Calculated properties

PbICl (P4/nmm, No. 129), gap: HSE06, wavelength: 589, thickness: 500
functional: r2SCAN+rVV10 with independent particles and HSE06's gap, at long wavelengths
long-wavelength refractive index (IPA): 2.53
long-wavelength birefringence in the independent-particle approximation: 0.088

Y5Pt2Bi (I4/mcm, No. 140)
functional: r²SCAN
total magnetic moment per atom: 0.00 μ_B/atom